formula & space group & system & method & remark & result & observed \\
\hline
monoclinic Ag$_2$HgGeTeS$_3$ & Cm & v$_\text{S}$ defect, at (0.35, 0.28, 0.23) on the 4b Wyckoff position & r2SCAN+rVV10 with HSE06 band edges & further charges may be stable & ZPL for capture of a valence-band hole (initial charge state +1) 0.51 eV; Franck–Condon shift for hole capture at charge +1 0.24 eV; average phonon energy ⟨ħω⟩ for hole trapping at a defect of charge +1 16 meV; S (Huang–Rhys, lower bound) for h⁺ capture at q = +1 15.1; classical hole capture barrier from the configuration coordinate diagram (initial charge +1) 0.07 eV & - \\
tetragonal KPdPS$_4$ & P4$_2$/mnm & (112) facet, terminated by a half-occupied layer of P over S, from the bulk band edges & r2SCAN+rVV10 & - & E$_{vac}$ − E$_{VBM}$ 5.55 eV & - \\
cubic ScCrF$_6$ & Fm$\bar{3}$m & (100) facet, terminated by F over ScCrF$_4$, from the bulk band edges & HSE & - & E$_{vac}$ − E$_{VBM}$ 10.23 eV & - \\
monoclinic Sr$_2$InTaO$_6$ & C2/m & Ta$_\text{In}$ defect, in the growth limit that most favours this defect & r2SCAN with HSE06 band edges & - & ΔH$_f$ (E$_F$ = E$_{VBM}$ + E$_g$/2) -1.34 eV & - \\
ZrSe2Br2 & C2/m & - & r2SCAN+rVV10 & - & energy cost of exfoliation per unit area (ΔE$_{exf}$) 14.7 meV Å⁻²; E$_{exfol}$/atom 62 meV atom⁻¹; monolayer IP 6.14 eV; single-layer electron affinity 4.39 eV & - \\
NiRh3Ga2 & P-3m1 & (11-20) surface, ending in NiRh3Ga2 over NiRh3Ga2 & r²SCAN & - & direction-averaged surface stress (tensile positive) 3.1 N/m & - \\
wurtzite ZnO & P63mc & Ag on Zn's site next to Li on Zn's site & HSE & shallow levels aren't counted & highest stable charge state 0 e; minimum stable defect charge q -2 e & - \\
tetragonal Ga$_2$Te$_5$ (digallium pentatelluride) & I4/m & (100) facet, terminated by Te over Te and Ga$_2$Te, from the bulk band edges & r2SCAN+rVV10 & - & E$_{vac}$ − E$_{VBM}$ 5.76 eV & - \\
monoclinic zirconium oxide & P2$_1$/c & (La$_\text{Zr}$ + Al$_\text{Zr}$) complex & HSE & the host may rearrange around Al_Zr–La_Zr(0) & E$_b$ (Al$_\text{Zr}^{0}$ + La$_\text{Zr}^{0}$ → (Al$_\text{Zr}$-La$_\text{Zr}$)$^{0}$, positive = bound) 2.06 eV & - \\
hexagonal ErPdSn & P$\bar{6}$2m & (11$\bar{2}$1) facet, terminated by PdSn over Er and, on the other side, terminated by 2 Pd over 2 Er & r²SCAN & - & average surface energy of the two slab faces 1.11 J m-2; directionally averaged mean tensile surface stress f 1.4 N/m & - \\
HfS3 & P21/m & As on S's site, site 2e at 0.03 0.25 0.83 & DD-RSH-CAM & - & (+3/+2) charge transition level above the VBM 0.46 eV; (+3/+2) charge transition level below the CBM 1.79 eV; (+2/+1) charge transition level above the VBM 0.63 eV; (+2/+1) charge transition level below the CBM 1.62 eV; (+1/0) charge transition level above the VBM 1.28 eV; (+1/0) charge transition level below the CBM 0.97 eV & - \\
tetragonal CaAu$_5$Zn & I$\bar{4}$m2 & (101) facet, terminated by a half-occupied layer of Ca over Zn and, on the other side, terminated by a half-occupied layer of Ca over Au & r²SCAN & - & average surface energy of the two slab faces 1.00 J m-2; directionally averaged mean tensile surface stress f 0.9 N/m & - \\
monoclinic BaIn$_2$O$_4$ & P2$_1$/c & Sn$_\text{In}$ defect, 4e site, x = 0.08, y = 0.24, z = 0.19, in the growth limit that most favours the defect & r2SCAN with HSE06 band edges & - & ΔH$_f$ (E$_F$ = E$_{VBM}$ + E$_g$/2) -0.85 eV & - \\
tetragonal ordered CuIn$_{0.5}$Al$_{0.5}$Te$_2$ & I$\bar{4}$2m & Al$_\text{In}$ defect, in the growth limit that most favours this defect & r2SCAN+rVV10 with HSE06 band edges & - & ΔH$_f$ (E$_F$ = E$_{VBM}$ + E$_g$/2) 0.07 eV & - \\
Ti7SiN8 & Fm-3m & dilute O solute on N's site & r²SCAN & with a chemical potential of -2.24 eV for the replaced atom & E$_{sol}$ relative to the pure solute element -3.90 eV & - \\
cubic Na$_8$GeAs$_4$ & Fd$\bar{3}$m & Ge$_\text{i}$ defect, in the growth limit that most favours this defect & r2SCAN with HSE06 band edges & - & ΔH$_f$ (E$_F$ = E$_{VBM}$ + E$_g$/2) 0.65 eV & - \\
triclinic YCuW2O8 & P-1, triclinic & H in an interstitial position & HSE & - & (+1/0) charge transition level above the VBM 1.32 eV; (+1/0) charge transition level below the CBM 1.04 eV; (0/−1) charge transition level above the VBM 1.89 eV; (0/−1) charge transition level below the CBM 0.47 eV & - \\
orthorhombic Sc$_2$Zn$_5$In & Amm2 & (011) facet, terminated by Zn over In & r²SCAN & - & work function φ 4.14 eV & - \\
Cu2CdSiS4 & Pmn21 & neutral S vacancy, site 2a at 0 0.71 0.34, S-rich & r²SCAN & - & defect formation energy (no ionic relaxation) 3.79 eV; net magnetic moment change Δμ 0.0 μB & - \\
monoclinic ZnAsF$_5$ & C2/c & v$_\text{F}$ defect, 8f site at (0.22, 0.42, 0.46), most favorable growth conditions for the defect & r2SCAN with HSE06 band edges & further charges may be stable & formation energy (charge +1, Fermi level at VBM) -2.88 eV & - \\
Y2(CN2)3 & C2/m & Si on N's site, site 4i at 0.31 0 0.67, in equilibrium with the phases into which the crystal would decompose & r2SCAN with HSE06 band edges & further charges may be stable & formation energy (charge +3, Fermi level at VBM) 1.89 eV; formation energy (charge +2, Fermi level at VBM) 3.51 eV; formation energy (charge +1, Fermi level at VBM) 5.33 eV; formation energy (charge 0, Fermi level at VBM) 7.61 eV; formation energy (charge -1, Fermi level at VBM) 9.56 eV & - \\
triclinic Zr$_2$ON$_2$ & P1 & v$_\text{O}$ defect, at (0.52, 0.06, 0.84), Wyckoff 1a & HSE & further charges may be stable & (+2/+1) charge transition level above the VBM 1.58 eV; (+2/+1) charge transition level below the CBM 1.07 eV; (+1/0) charge transition level above the VBM 2.07 eV; (+1/0) charge transition level below the CBM 0.58 eV & - \\
orthorhombic MgZnRhO$_4$ & Imma & (101) facet, terminated by a half-occupied layer of Mg over Zn & r²SCAN & - & Δz of surface Mg (positive away from the slab center) -0.17 Å & - \\
monoclinic Sr$_3$Al$_2$P$_4$ & C2/c & v$_\text{P}$ defect, at (0.16, 0.08, 0.58), Wyckoff 8f & r2SCAN with HSE06 band edges & - & number of unpaired electrons per defect of charge +3 0.00; number of unpaired electrons per defect of charge +2 1; number of unpaired electrons per defect of charge +1 0.00; number of unpaired electrons per defect of charge 0 1; number of unpaired electrons per defect of charge -1 0.00 & - \\
2H-aluminum nitride & - & (H$_\text{i}$ + Sc$_\text{Al}$) complex & HSE & - & E$_b$ (Fermi energy at the valence band edge, positive = bound) 0.47 eV; E$_b$ (Fermi energy at mid-gap, positive = bound) 0.47 eV; E$_b$ (Fermi energy at the conduction band edge, positive = bound) 0.52 eV; E$_b$ (neutral defects, positive = bound) 0.20 eV & - \\
hexagonal BaTiO$_3$ (barium titanium oxide) & P6$_3$/mmc & (11$\bar{2}$0) facet, terminated by a half-occupied layer of O over O, from the bulk band edges & r²SCAN & - & electron affinity (EA) 3.81 eV & BaTiO3 (P4mm): electron affinity = 3.82 eV \\
GaAl7N8 & Cm & (001) surface, ending in Al2N2 over Al2N2 and Al2N2, from the bulk band edges & r²SCAN & - & electron affinity (EA) 1.69 eV & - \\
rutile germanium oxide & P4$_2$/mnm & interstitial Si (Si$_\text{i}$) diffusion, q = +4 & r²SCAN & - & E$_m$ along [0 0 1] 0.92 eV; upper bound on the 3D migration barrier 1.76 eV & - \\
2H-molybdenum(IV) sulfide & - & (v$_\text{S}$ + Cl$_\text{S}$) complex & HSE & - & (0/−1) charge transition level above the VBM 0.89 eV; (0/−1) charge transition level below the CBM 0.55 eV & - \\
double perovskite Ba2MgWO6 & Fm-3m & N on O's site & r2SCAN with HSE06 band edges & - & PL band width W(300 K) for electron capture by the 0 state 0.73 eV & - \\
polar orthorhombic hafnium dioxide & - & interstitial He (He$_\text{i}$) diffusion, q = 0 & RPA+ on HSE06's orbitals & this method missed its lab check & E$_m$ along [0 0 1] 1.49 eV & - \\
trigonal K2O8RbTbV2 & P-3m1 & (01-12) facet, top layer O, then KO & r²SCAN & 4f levels left out & calculated surface band gap 3.33 eV & - \\